Relaxed structures from a DFT study of the reaction O-H* + YCp3 → O-Y(C5H5)2* + CpH (first ligand exchange) on hydroxylated bixbyite Y2O3(111), with 3.1 bridging OH per nm²

They can include metastable forms and reference structures, such as a clean host or a free molecule. Learned potentials proposed many of the starting structures, and made any amorphous part.

A slab (C10H21O78Y49), relaxed in r2SCAN+rVV10 with the first 49 atoms held:
158
Lattice="14.9658 0 0 -7.4829 12.9608 0 0 0 27.5" pbc="T T F"
H -1.825 3.313 6.002
H 5.525 9.718 6.001
H -3.696 12.884 6
H 0.259 6.599 6.153
H -1.896 9.438 6.152
H 1.63 9.884 6.155
O -1.912 3.443 6.949
O 5.454 9.578 6.948
O -3.539 12.894 6.947
O 0.044 6.606 7.089
O -1.782 9.615 7.089
O 1.737 9.692 7.09
O 3.625 6.319 7.573
O -3.821 6.657 7.573
O 0.195 12.936 7.573
O 10.947 0.073 7.771
O 9.253 3.142 7.771
O 2.074 3.438 7.77
O 5.58 3.372 7.772
O 7.615 6.438 7.772
O 9.425 9.44 7.77
Y -1.958 5.546 8.085
Y 3.656 8.487 8.086
Y -1.699 11.879 8.085
Y 3.739 2.058 8.239
Y 7.326 2.067 8.162
Y 11.31 2.204 8.24
Y 9.509 5.306 8.162
Y 5.612 5.577 8.162
Y 7.398 8.688 8.24
Y 1.765 5.472 8.426
Y -0.001 8.637 8.362
Y -3.624 8.691 8.426
Y 1.857 11.748 8.427
Y 0.221 2.395 8.503
Y -5.519 11.567 8.505
Y 5.295 11.95 8.504
O 1.839 0.818 8.775
O 13.334 1.179 8.775
O 7.274 10.954 8.776
O 5.481 0.798 9.087
O 11.531 4.343 9.086
O -0.264 4.528 9.118
O 5.435 7.81 9.087
O 3.69 10.464 9.118
O -3.429 10.92 9.118
O -1.657 7.545 9.301
O 1.773 7.75 9.302
O -0.12 10.617 9.302
O 7.564 2.311 10.312
O 5.68 5.237 10.316
O 9.165 5.386 10.304
O 11.029 1.922 10.484
O 3.636 2.454 10.491
O 7.782 8.588 10.475
O -4.047 8.606 10.628
O 1.989 12.136 10.649
O 0.236 2.153 10.735
O 2.051 5.163 10.655
O -5.735 11.679 10.725
O 5.498 12.077 10.733
Y 2.097 0.931 11.105
Y 13.098 1.339 11.127
Y 7.253 10.68 11.126
Y 5.613 1.344 11.19
Y 11.004 4.181 11.197
Y 5.865 7.435 11.171
Y 0.003 4.315 11.331
Y -3.739 10.79 11.309
Y 3.734 10.791 11.326
Y 7.478 4.316 11.358
Y 9.129 1.209 11.49
Y 3.964 4.438 11.526
Y 1.872 7.287 11.532
Y 9.343 7.289 11.475
Y -2.128 7.7 11.509
Y 0.224 10.927 11.545
O -0.227 6.517 11.88
O 1.975 9.49 11.947
O -1.751 9.909 11.895
O 4.029 0.008 11.977
O 12.955 3.465 12.014
O 5.497 9.461 12.009
O 7.18 0.054 12.188
O 11.306 6.194 12.163
O 3.964 6.732 12.165
O 5.763 3.242 12.405
O 9.267 3.387 12.384
O 7.387 6.328 12.387
O 1.647 1.058 13.329
O 13.177 0.855 13.358
O 7.607 11.012 13.363
O -4.044 10.64 13.499
O 3.762 11.144 13.522
O 9.519 0.823 13.589
O 0.314 4.189 13.555
O 9.468 7.841 13.567
O 3.405 4.373 13.687
O -1.874 7.818 13.814
O 0.192 10.629 13.854
O 1.67 7.368 13.977
Y -0.292 6.287 14.077
Y -1.99 10.013 14.147
Y 2.187 9.68 14.184
Y 5.656 9.91 14.212
Y -3.865 12.872 14.178
Y -1.715 3.126 14.262
Y 3.805 6.525 14.33
Y -0.008 0.058 14.39
Y -3.764 6.582 14.407
Y 0.076 12.898 14.425
Y 1.925 2.981 14.546
Y 9.348 3.052 14.535
Y 7.669 6.589 14.538
Y 11.316 0.153 14.57
Y 5.456 3.331 14.558
Y 9.172 9.744 14.552
O -2.1 5.203 14.781
O 7.342 2.186 14.923
O 9.394 5.264 14.914
O 5.745 5.518 14.929
O 4.041 8.623 14.87
O -1.951 12.132 14.862
O 3.851 1.933 15.009
O 11.338 2.319 15.072
O 7.282 8.684 15.078
O -5.657 11.943 15.524
O -0.077 2.049 15.565
O 5.716 11.905 15.586
O -3.893 8.734 15.669
O 2.027 11.922 15.681
H 5.79 11.726 16.527
H -5.481 12.089 16.458
O 1.68 4.101 16.558
H -3.761 8.74 16.621
H 1.96 11.803 16.632
H 12.101 3.734 16.758
H 2.843 0.906 17.044
H 2.448 4.344 17.08
H -1.139 5.741 17.166
Y 0.205 2.752 17.628
C -2.231 3.87 17.622
H -6.895 12.466 17.779
C 2.23 1.03 17.927
C -1.333 4.932 17.855
C 1.059 0.326 18.304
C 12.759 3.029 18.763
C 2.471 2.012 18.912
H 12.159 2.14 18.905
H 3.306 2.699 18.919
C -0.757 4.755 19.136
C 0.587 0.878 19.517
H -0.035 5.408 19.608
C -1.314 3.588 19.701
C 1.463 1.919 19.892
H -0.286 0.552 20.064
H -1.086 3.186 20.677
H 1.377 2.534 20.774

A slab (C10H21O78Y49), relaxed in r2SCAN+rVV10 with the first 49 atoms held:
158
Lattice="14.9658 0 0 -7.4829 12.9608 0 0 0 27.5" pbc="T T F"
H -1.825 3.313 6.002
H 5.525 9.718 6.001
H -3.696 12.884 6
H 0.259 6.599 6.153
H -1.896 9.438 6.152
H 1.63 9.884 6.155
O -1.912 3.443 6.949
O 5.454 9.577 6.948
O -3.539 12.894 6.947
O 0.044 6.606 7.089
O -1.782 9.615 7.089
O 1.737 9.692 7.09
O 3.625 6.319 7.573
O -3.821 6.657 7.573
O 0.195 12.936 7.573
O 10.947 0.073 7.771
O 9.253 3.141 7.771
O 2.074 3.438 7.77
O 5.58 3.372 7.772
O 7.615 6.438 7.772
O 9.425 9.44 7.77
Y -1.958 5.545 8.085
Y 3.656 8.487 8.086
Y -1.699 11.879 8.085
Y 3.739 2.058 8.239
Y 7.326 2.067 8.162
Y 11.31 2.204 8.24
Y 9.509 5.306 8.162
Y 5.612 5.577 8.162
Y 7.398 8.688 8.24
Y 1.765 5.472 8.426
Y -0.001 8.637 8.361
Y -3.624 8.691 8.426
Y 1.857 11.748 8.427
Y 0.221 2.395 8.503
Y -5.519 11.567 8.505
Y 5.295 11.95 8.504
O 1.839 0.818 8.775
O 13.335 1.179 8.775
O 7.274 10.954 8.776
O 5.481 0.798 9.087
O 11.531 4.343 9.086
O -0.263 4.528 9.118
O 5.435 7.81 9.087
O 3.69 10.464 9.118
O -3.429 10.92 9.118
O -1.657 7.545 9.301
O 1.773 7.75 9.302
O -0.12 10.617 9.302
O 7.58 2.312 10.314
O 5.713 5.254 10.313
O 9.176 5.404 10.316
O 11.024 1.9 10.494
O 3.637 2.463 10.474
O 7.788 8.585 10.493
O 2.036 5.17 10.648
O -4.04 8.583 10.639
O 0.227 2.151 10.727
O -5.73 11.677 10.727
O 5.495 12.075 10.732
O 1.967 12.153 10.652
Y 2.089 0.945 11.079
Y 13.112 1.32 11.138
Y 7.254 10.677 11.121
Y 5.612 1.373 11.176
Y 10.988 4.143 11.177
Y 5.846 7.434 11.194
Y 0 4.327 11.325
Y -3.709 10.768 11.3
Y 3.722 10.795 11.326
Y 7.492 4.332 11.364
Y 9.116 1.203 11.514
Y 3.967 4.471 11.485
Y 1.86 7.313 11.55
Y 9.35 7.301 11.526
Y -2.111 7.669 11.533
Y 0.196 10.941 11.554
O 4.031 0.015 11.915
O -0.233 6.486 11.938
O 1.941 9.544 11.937
O -1.725 9.854 11.905
O 12.934 3.443 12.015
O 5.49 9.47 12.007
O 11.304 6.129 12.161
O 3.935 6.734 12.181
O 7.135 0.078 12.253
O 5.791 3.258 12.384
O 9.267 3.366 12.407
O 7.411 6.352 12.412
O 1.643 1.111 13.332
O 13.26 0.829 13.398
O -3.994 10.634 13.45
O 7.623 11.009 13.355
O 0.296 4.122 13.52
O 3.765 11.148 13.524
O 9.49 0.784 13.635
O 3.446 4.339 13.585
O 9.576 7.823 13.678
O -1.955 7.748 13.848
O 1.619 7.496 13.861
O 0.126 10.707 13.88
Y -3.941 12.947 14.068
Y -1.708 3.088 14.215
Y -0.203 6.231 14.183
Y 2.157 9.696 14.183
Y -1.99 9.924 14.216
Y 5.634 9.871 14.214
Y 11.232 6.392 14.335
Y 3.645 6.471 14.429
Y -7.364 12.917 14.435
Y 5.465 3.376 14.525
Y 0.08 12.908 14.468
Y 11.35 0.128 14.583
Y 9.341 3.012 14.559
Y 1.974 3.114 14.561
Y 7.659 6.603 14.569
Y 9.208 9.825 14.56
O -2.035 5.122 14.858
O 9.37 5.21 14.92
O 5.712 5.55 14.918
O 3.995 8.612 14.865
O 3.858 1.98 14.961
O 7.318 2.161 14.95
O 11.358 2.298 15.055
O 7.304 8.705 15.061
O -2.201 12.058 15.251
O -5.4 11.951 15.515
O 0.021 2.05 15.594
O 5.755 11.886 15.596
O 1.86 5.234 15.677
O 2.02 11.938 15.699
H -0.047 8.826 15.838
O -3.878 9.488 15.952
H -0.152 2.094 16.539
H 5.823 11.654 16.527
H 1.742 5.388 16.618
H -3.511 8.841 16.584
C -0.792 8.88 16.628
H 1.956 11.741 16.638
H -1.623 6.793 16.702
Y -3.553 11.531 16.918
C -1.576 7.8 17.105
H 2.522 1.489 17.233
H -0.505 10.946 17.417
H 5.171 1.53 17.546
C -1.024 9.996 17.464
C 3.081 0.886 17.933
C 4.481 0.906 18.095
C -2.3 8.253 18.218
C -1.966 9.609 18.444
H -2.974 7.658 18.819
C -4.935 12.862 18.795
H -5.98 12.61 18.907
C -2.663 12.885 19.052
H -2.257 10.191 19.305
H -1.667 12.658 19.406
C -3.86 12.268 19.49
H -3.943 11.494 20.239
